transition-state theory on r2SCAN+rVV10 run on NH2/NH-terminated amorphous Si3N4 (4.3 NH2/nm², 4.3 NH/nm²), reaction [C2H3O2]* + MoO2Br2 → Br* + [C2H3O2]MoO2Br at a full inhibitor layer of acetic acid (bound by AcOH + NH2* → C2H3O2* + NH3; 4.3 per nm²), 1.16 nm² slab cell, gas phase at 10 Pa (remark: not checked against measurements; from a constrained structure, not a true saddle; its edge-sharing tetrahedra may be unusually reactive; one patch of a glass that a learned potential made; the separated products may be too high; the slab has a lower form; with estimated vibrations) finished: log10 of the site-normalised net rate (s⁻¹) at 250 °C, parallel reactions not considered = -14.5, log10 of the site-normalised net rate (s⁻¹) at 400 °C, parallel reactions not considered = -11.4, log10 of the site-normalised net rate (s⁻¹) at 550 °C, parallel reactions not considered = -9.4
r2SCAN+rVV10 run on a free-standing (001) film of 8 cation layers cut from polar orthorhombic (Pca21) ZrO2, polar axis c, with 2 H2O taken up on each face per 27 Å² cell, faces named by its polarization as cut (remark: not checked against measurements; the film left that phase as it relaxed, and what it became depends on the search) finished: mean cation q_Bader (cation layer 7 from the +P face) = 2.67 e, mean cation q_Bader (cation layer 8 from the +P face) = 2.69 e
rev-vdW-DF2 run on the reaction BN* → B* + N* on Rh(211) (remark: this method missed its lab check) finished: activation energy from the adsorbed reactant = 1.20 eV
rev-vdW-DF2 run on Ru(CH2CHCHCH2)_ads → Ru_ads + CH2CHCHCH2_ads on ruthenium (0001) finished: stretched Ru-C bond length in the TS geometry (bond breaking) = 2.27 angstrom, imaginary frequency of the transition state (magnitude, rigid slab) = 123 cm^-1, q_ads(TS), net Bader charge = -0.43 e, change in forward activation energy on including zero-point energy = -0.04 eV
ωB97M-V//r2SCAN+rVV10 run on a-HfO2 with an areal fluorine density of 6.7×10¹⁴ cm⁻², reaction Hf(Me2amd)* + F* + H(Me2amd)(g) → Hf(Me2amd)2* + HF(g) (Me2amd = N,N'-dimethylacetamidinate) at a top Hf atom (originally bonded to 5 F and 1 O), 1.19 nm² surface cell (remark: not checked against measurements; a state may be metastable; crowded by its periodic images; one patch of a glass that a learned potential made; the surface is metastable, as it has a lower form) finished: reaction energy of the ligand uptake step = 0.22 eV
RPBE run on substitutional C on Si sites at the (113) twin boundary in C54 TiSi2, coverage of 1.4 solute atoms per nm², with c the longest axis and a the shortest (remark: not checked against measurements) finished: segregation energy from the same sort of site in bulk TiSi2 (negative if bound) at the most stable site = -1.64 eV
scalar-relativistic r2SCAN run on Ru–Pd pair (neutral atoms, isolated), lowest-energy state found, zero impact parameter, as a function of c.m. collision energy (remark: not checked against measurements) finished: closest-approach distance at 1000 eV = 0.693 angstrom, closest-approach distance at 3000 eV = 0.4944 angstrom
HSE06 run on N vacancy in the near-interface region of Si3N4 on polar-face GaN, interface 1, GaN (0001) (Ga face)/amorphous Si3N4, d = 3.7 Å into the Si3N4, site bonded to 3 Si atoms (remark: one site in one model; the defect moves or rebonds away from this site; this method missed its lab check) finished: Fermi contact coupling of 29Si at the atom carrying the most spin, charge state 0 = -213.0 MHz
r2SCAN-D4//ωB97X-D3(BJ) run on ionizing electron–Ru(CO)4(PH3) collision producing Ru(CO)4 + PH3⁺ + 2e in the gas phase (remark: not checked against measurements) finished: thermodynamic threshold energy at 0 K = 10.93 eV
transition-state theory on HSE06-D3(BJ)//r2SCAN+rVV10 with a ωB97M-V cluster correction run on a-SiO2 surface with an areal OH density of 4.1 × 10¹⁴ cm⁻², reaction O-H* + SiMe3(NHSiMe3) → O-SiMe2(NHSiMe3)* + CH4 (first ligand exchange), 1.45 nm² supercell (remark: r2SCAN+rVV10 missed its lab check on barriers; one patch of a glass that a learned potential made) finished: log10 of the rate constant (s⁻¹) for reaction from the adsorbed state at 100 °C = -7.7, log10 of the rate constant (s⁻¹) for reaction from the adsorbed state at 200 °C = -3.2, log10 of the rate constant (s⁻¹) for reaction from the adsorbed state at 300 °C = -0.2, log10 of the rate constant (s⁻¹) for reaction from the adsorbed state at 400 °C = 1.9
DD-PBE0 run on F on O's site in amorphous In-Ga-Zn oxide (In:Ga:Zn = 2:3:1), at an O site originally bonded to Ga at 1.84 Å, Ga at 1.87 Å, In at 2.07 Å (remark: a learned potential made the glass; not checked against measurements; one site in one model) finished: reaction energy for filling the oxygen vacancy with ½F2 (charge state 0 → +1, Fermi level at the CBM, negative if favorable) = -3.21 eV, reaction energy for filling the oxygen vacancy with ½F2 (charge state +2 → +1, Fermi level at the CBM, negative if favorable) = -5.69 eV
RPBE run on GaN (P63mc), wurtzite structure, in tension along [2-1-10], other stresses relaxed finished: true tensile stress at 15% strain = 27.4 GPa, true tensile stress at 17.5% strain = 29.5 GPa, true tensile stress at 20% strain = 31.1 GPa, true tensile stress at 22.5% strain = 32.1 GPa, true tensile stress at 25% strain = 32.6 GPa, true tensile stress at 27.5% strain = 32.6 GPa
r2SCAN run on cuprite (Cu2O), Na_{i} migration, path: the lowest for long-range travel, charge +1 (remark: not checked against measurements) finished: Em(ΔV/V0 = -1.5%, hydrostatic strain) = 0.132 eV, Em(ΔV/V0 = +1.5%, hydrostatic strain) = 0.163 eV, Em at +2% biaxial (001) in-plane strain, most favourable orientation = 0.159 eV, activation energy for migration in the most favorable orientation, uniaxially stressed along [110] to -1% strain = 0.167 eV, activation energy for migration in the most favorable orientation, uniaxially stressed along [110] to +1% strain = 0.173 eV
r2SCAN+rVV10 run on one Ir atom on free-standing pristine monolayer 1H-MoS2, at 6% biaxial tension (remark: not checked against measurements) finished: through-plane migration barrier across the sheet from the deepest site = 1.50 eV
DD-r2SCAN run on GaInO4Zn (P2/m, #10), Ag on the Ga site (Ag_{Ga}), cation-ordered cell, M = 0 μB at charge 0, M = 1 μB at charge -1 (remark: such values missed their lab check) finished: lattice relaxation energy in charge state 0, starting from the relaxed structure of charge state -1 = 0.93 eV, SHR in charge state 0, from the geometry of charge state -1 = 19, effective vibrational energy ħΩ of the charge 0 state along the 0/-1 configuration coordinate = 44 meV, lattice relaxation energy in charge state -1, starting from the relaxed structure of charge state 0 = 1.03 eV, SHR in charge state -1, from the geometry of charge state 0 = 22, effective vibrational energy ħΩ of the charge -1 state along the 0/-1 configuration coordinate = 41 meV
r2SCAN run on NTi2 (P4_2/mnm, #136), O_{i} migration, at the highest saddle for diffusion in three dimensions, O next to 6 Ti, host N displaced off the lattice sites (remark: rough, from a coarse k-mesh) finished: relaxation volume = 7.4 Å³
transition-state theory on optB88-vdW//r2SCAN+rVV10 run on amorphous Al2O3 film surface with an areal OH density of 7.2/nm², reaction O-H* + Ru(EtCp)2 → O-Ru(EtCp)* + EtCpH (Ru(EtCp)2 = bis(ethylcyclopentadienyl)ruthenium) at a full inhibitor layer of acetic acid (bound by AcOH + OH* → C2H3O2* + H2O; 5.4 per nm²), 1.11 nm² slab cell, gas phase at 10 Pa (remark: not checked against measurements; crowded by its periodic images; from a constrained structure, not a true saddle; one patch of a glass that a learned potential made; the reference layer relaxed to a lower form; the slab has a lower form; with estimated vibrations) finished: decadic logarithm of the rate coefficient in s⁻¹ for reaction out of the adsorbed state at 250 °C = -45.9
harmonic transition-state theory on optB88-vdW//rev-vdW-DF2 run on reaction MoCp(CO)2(NO)* + H* → Mo(CO)2(NO)* + CpH* on Mo(110) precovered with 4.6 H per nm², surface cell area 1.75 nm² (remark: the same calculation in rev-vdW-DF2 missed its lab check on clean surfaces' barriers; the barrier may be too high, as the path starts above the reactants' lowest state; the path may rise further; only an estimate, as no saddle converged; may be too fast, as any rise to the separated fragments isn't counted; further bonds break past the saddle) finished: log10 of the site-normalized forward rate constant in s⁻¹ at unit coverages, 200 °C = -19.8, log10 of the site-normalized forward rate constant in s⁻¹ at unit coverages, 300 °C = -13.6, log10 of the site-normalized forward rate constant in s⁻¹ at unit coverages, 400 °C = -9.2
dielectric-dependent range-separated hybrid r2SCAN run on Se adatom on freestanding monolayer 1T-SnSe2 finished: preferred charge state when the Fermi level lies at the middle of the band gap = 0.00 e, largest stable q (signed) = 2 e, most negative stable charge state = 0.00 e
ωB97X-D3(BJ) run on gaseous W(PH3), name: (phosphine)tungsten (remark: a ground state's spin is unsure; the neutral has a lower form) finished: charge on the W atom from Hirshfeld population analysis (HPA) = -0.22 e, Hirshfeld charge on PH3 = 0.22 e, net Hirshfeld spin population at the W site = 3.69, Hirshfeld spin population (Nα − Nβ) of the phosphine moiety = 0.31
r2SCAN run on TiAl (P4/mmm), free-standing 1.83 nm thick (001) film, indices of the four-atom cell, 9 atomic layers, both faces Al-terminated, 300 K, current along [1-10] (remark: not checked against measurements) finished: ballistic conductance per unit width G/W = 15.6 G₀/nm, ballistic conductance per unit area = 0.661 ×10¹⁵ S/m², specific ballistic conductance (G/A) divided by its bulk value = 0.786, conductivity relative to bulk at the same constant relaxation time = 0.731
r2SCAN+rVV10 run on Y-doped polar orthorhombic Hf0.5Zr0.5O2 (Pca2₁) with Y on 6.25% of cation sites and charge-compensating vacancies on 1.56% of O sites, Hf15Zr15Y2O63 SQS supercell, one configuration, matched to the polar phase's (001) plane at -1% biaxial strain, own lowest-energy orientation (remark: not checked against measurements) finished: energy above the polar Pca2_1 film = 0.0 meV per formula unit
PBEsol run on wurtzite AlN with 41.7% Sc on the cation sublattice, stress-free, single Al28Sc20N48 special quasirandom structure, collective polarization reversal through the hexagonal-BN-like intermediate (remark: not checked against measurements; probably an upper bound) finished: polarization reversal barrier = 20.8 meV per formula unit
ωB97X-D3(BJ) run on gaseous Hf(NH2)2(NMe2)2, name: diamidobis(dimethylamido)hafnium finished: zero-point vibrational energy = 5.777 eV
r2SCAN+rVV10//PBE0-D3(BJ) run on gas-phase reaction CH3OH → HCHO + H2 (remark: the same calculation in ωB97M-V missed its lab check on main-group barriers) finished: transition-state enthalpy relative to reactants at 298 K, one step = 350.9 kJ mol⁻¹
r2SCAN + spin-orbit coupling + Boltzmann transport with a constant mean free path run on Cs3Cu8Se6 (C2/m, #12), r2SCAN-relaxed structure, b < c < a (remark: not checked against measurements) finished: relative resistivity change in a transverse magnetic field (orbital effect, averaged over three axes, B times mean free path of 100 T nm) = 1.9 %, relative resistivity change in a transverse magnetic field (orbital effect, averaged over three axes, B times mean free path of 1000 T nm) = 57 %, longitudinal orbital MR (three-axis average, field × mean free path = 100 T nm) = 1.7 %, longitudinal orbital MR (three-axis average, field × mean free path = 1000 T nm) = 42 %
r2SCAN+rVV10 on r2SCAN geometries run on amorphous Zr2Al2O7 with one added Mo atom, in charge state +1, EF = (E_VBM + E_CBM)/2, averaged over the most favourable site per cell (remark: not checked against measurements; a learned potential made the glass) finished: formation energy with μ_Mo = E(bulk Mo) = 2.27 eV, solution energy relative to an isolated Mo atom = -3.71 eV
r2SCAN-D4//ωB97X-D3(BJ) run on gaseous Si2H5, name: disilanyl radical finished: adiabatic ionization potential = 7.85 eV
r2SCAN+rVV10 run on 8-formula-unit anatase TiO2 supercell with 1 Si substituted for Ti, (101) film, +2% epitaxial strain, Cm phase (remark: not checked against measurements) finished: effective number of neighbours coordinating silicon = 5.9, maximum Si displacement from the ideal position = 0.01 angstrom, maximum O displacement from the ideal position = 0.22 angstrom
r2SCAN+rVV10 run on wurtzite AlN with Sc on 50% of the cation sites, stress-free, one quasi-random Al24Sc24N48 cell, single domain finished: elastic stiffness C11 = 287 GPa, elastic stiffness C12 = 167 GPa, elastic stiffness C13 = 141 GPa, elastic stiffness C33 = 124 GPa, elastic stiffness C44 = 118 GPa
r2SCAN with semicore states run on amorphous In-Zn oxide (In:Zn = 1:3), Zn atom (bonded to 4 O at 1.96 to 2.03 Å) (the lower in coupling of 2 such), defect-free, quenched sample 4 (remark: such values missed their lab check; a learned potential made the glass) finished: C_Q (e²qQ/h) of ⁶⁷Zn = 9.7 MHz
HSE06 run on diamond cubic Si (Fd-3m, #227), Au–C complex (Au_{Si}–C_{Si}), charge -1, spin 1, about C3v symmetry, nucleus: C with 3 Si at 1.92 Å and 1 Au at 2.26 Å, part of the defect, 2.26 Å from the atom with the most spin finished: carbon-13 contact hyperfine coupling = -5.41 MHz, ¹³C anisotropic hyperfine parameter b (A∥ = a + 2b) = -1.33 MHz, atomic spin population (Voronoi partitioning) = 0.023 electrons, spin-up minus spin-down s occupation in the atom's PAW sphere = -0.001 electrons, site-projected net spin of p character (PAW sphere) = 0.005 electrons